Calculated properties

lutetium copper sulfide LuCuS₂ [P3m1, no. 156]; DD-r2SCANH with spin-orbit coupling; E_g^dir − E_g (DD-r2SCANH) 0.73 eV
strontium magnesium tetrafluoride (SrMgF₄) [Cmc2₁, no. 36]; DD-r2SCANH with spin-orbit coupling; E_g^dir − E_g (DD-r2SCANH) 0.00 eV
BaIn2F8 [C2/m]; DD-r2SCANH with spin-orbit coupling; E_g^dir − E_g (DD-r2SCANH) 0.00 eV
CaSnO3 [Pnma]; DD-r2SCANH with spin-orbit coupling; E_g^dir − E_g (DD-r2SCANH) 0.09 eV
zinc beryllium telluride ZnBeTe₂ [I4̄2d, no. 122]; DD-r2SCANH with spin-orbit coupling; E_g^dir − E_g (DD-r2SCANH) 0.07 eV
Cd₂Mg₂Te₃Se [P4̄m2, no. 115]; DD-r2SCANH with spin-orbit coupling; E_g^dir − E_g (DD-r2SCANH) 0.00 eV
perovskite YGaO3 [Pnma]; DD-r2SCANH with spin-orbit coupling; E_g^dir − E_g (DD-r2SCANH) 0.00 eV
perovskite barium metastannate; DD-r2SCANH with spin-orbit coupling; E_g^dir − E_g (DD-r2SCANH) 0.38 eV